Simulation summary

1. zinc-blende SiGe (F-43m), B on Si's site next to C on Si's site, an ordered alloy: HSE06 hybrid DFT (remark: B_Si–C_Si(-1) can rearrange into a lower defect; B_Si(-1) can rearrange into a lower defect; C_Si(0) can rearrange into a lower defect) association energy (energy cost of separating the pair) for B(Si)⁻¹ + C(Si)⁰ → (B(Si)-C(Si))⁻¹ -0.12 eV
2. gallium nitride, defect pair of sulfur substituting for nitrogen and zinc substituting for gallium: HSE06 hybrid DFT association energy (energy cost of separating the pair) for p-type limit, EF = Ev 0.50 eV, association energy (energy cost of separating the pair) for EF = Ev + Eg/2 0.84 eV, association energy (energy cost of separating the pair) for n-type limit, EF = Ec 0.84 eV, association energy (energy cost of separating the pair) for neutral pair from neutral constituents 3.70 eV
3. ordered Hf0.5Zr0.5O2 (Pc, no. 7), defect pair of scandium substituting for hafnium and titanium substituting for hafnium, chemically ordered alloy: HSE06 hybrid DFT association energy (energy cost of separating the pair) for Sc(Hf)⁰ + Ti(Hf)⁰ → (Sc(Hf)-Ti(Hf))⁰ 0.14 eV, association energy (energy cost of separating the pair) for Sc(Hf)⁻¹ + Ti(Hf)⁰ → (Sc(Hf)-Ti(Hf))⁻¹ 0.08 eV, association energy (energy cost of separating the pair) for Sc(Hf)⁻¹ + Ti(Hf)⁻¹ → (Sc(Hf)-Ti(Hf))⁻² -0.12 eV, association energy (energy cost of separating the pair) for Sc(Hf)⁻¹ + Ti(Hf)⁻² → (Sc(Hf)-Ti(Hf))⁻³ -0.26 eV
4. monoclinic zirconia, defect pair of germanium substituting for zirconium and titanium substituting for zirconium: HSE06 hybrid DFT association energy (energy cost of separating the pair) for Ge(Zr)⁺¹ + Ti(Zr)⁰ → (Ge(Zr)-Ti(Zr))⁺¹ 0.36 eV, association energy (energy cost of separating the pair) for Ge(Zr)⁰ + Ti(Zr)⁰ → (Ge(Zr)-Ti(Zr))⁰ 0.22 eV, association energy (energy cost of separating the pair) for Ge(Zr)⁻² + Ti(Zr)⁰ → (Ge(Zr)-Ti(Zr))⁻² 0.22 eV, association energy (energy cost of separating the pair) for Ge(Zr)⁻² + Ti(Zr)⁻¹ → (Ge(Zr)-Ti(Zr))⁻³ -0.14 eV
5. bixbyite indium oxide, defect pair of hafnium substituting for indium and tungsten substituting for indium: PBE0 (remark: Hf_In–W_In(+4) may not be converged) association energy (energy cost of separating the pair) for Hf(In)⁺¹ + W(In)⁺³ → (Hf(In)-W(In))⁺⁴ -0.93 eV
6. zinc oxide, defect pair of sulfur substituting for oxygen and silicon substituting for zinc: PBE0 association energy (energy cost of separating the pair) for S(O)⁰ + Si(Zn)⁺² → (S(O)-Si(Zn))⁺² -0.64 eV
7. silicon, defect pair of bismuth on a lattice site and interstitial nickel: HSE06 hybrid DFT association energy (energy cost of separating the pair) for Bi(Si)⁺¹ + Ni(i)⁰ → (Bi(Si)-Ni(i))⁺¹ -0.20 eV, association energy (energy cost of separating the pair) for Bi(Si)⁰ + Ni(i)⁰ → (Bi(Si)-Ni(i))⁰ -0.14 eV
8. monoclinic hafnium oxide, defect pair of barium substituting for hafnium and zirconium substituting for hafnium: r2SCAN meta-GGA (remark: the host may rearrange around Ba_Hf–Zr_Hf(+1); a lower state of Ba_Hf–Zr_Hf(+1) may be missing; the host may rearrange around Ba_Hf(+1); a lower state of Ba_Hf(+1) may be missing) association energy (energy cost of separating the pair) for Ba(Hf)⁺¹ + Zr(Hf)⁰ → (Ba(Hf)-Zr(Hf))⁺¹ -0.03 eV
9. zinc-blende CdTe (F-43m), P on Te's site next to a vacancy of Cd: HSE06 hybrid DFT (remark: P_Te–v_Cd(+3) can rearrange into a lower defect; P_Te–v_Cd can rearrange into a lower defect; the host may rearrange around P_Te(+1)) association energy (energy cost of separating the pair) for p-type limit, EF = Ev 2.12 eV
10. β-silicon nitride (P63/m, no. 176), defect pair of carbon substituting for silicon and interstitial oxygen: HSE06 hybrid DFT (remark: C_Si–O_i(+2) can rearrange into a lower defect; C_Si–O_i can rearrange into a lower defect; the host may rearrange around C_Si–O_i(+2)) association energy (energy cost of separating the pair) for C(Si)⁺¹ + O(i)⁺¹ → (C(Si)-O(i))⁺² 1.19 eV
11. cubic Sc2O3 (Ia-3), F on O's site next to a vacancy of Sc: HSE06 hybrid DFT (remark: the host may rearrange around F_O–v_Sc(+1)) association energy (energy cost of separating the pair) for F(O)⁺¹ + V(Sc)⁰ → (F(O)-V(Sc))⁺¹ 0.84 eV
12. rhombohedral lanthanum aluminate (R-3c, no. 167), defect pair of strontium substituting for lanthanum and a lanthanum-site vacancy: HSE06 hybrid DFT (remark: Sr_La–v_La(0) has rearranged away from the named sites; the host may rearrange around Sr_La–v_La(0)) association energy (energy cost of separating the pair) for neutral pair from neutral constituents 1.03 eV